Calculations on PtLi2In in P4/mmm with MACE-MPA-0 (machine-learned potential) yield an E<sub>form</sub> of -0.51 eV/atom. With GGA-PBEsol, we obtain for Ba<sub>2</sub>LaTaO<sub>6</sub> in C2/m a wavenumber of the lowest-lying optical phonon at the Brillouin zone centre (negative if imaginary) of 65.47 1/cm.